Computed values

According to DFT-r2SCAN, Mn segregated at the Σ5 (210)[001] symmetric tilt grain boundary in fcc Cu (site of lowest segregation energy, one solute atom per 0.86 nm²) has a closest Mn-Cu separation at the solute atom of 2.64 Å, a Bader charge of the Mn solute of 0.76 e, a Hirshfeld magnetic moment of the Mn solute of 4.12 Bohr magnetons and a Mn solute Voronoi volume of 13.9 Å3.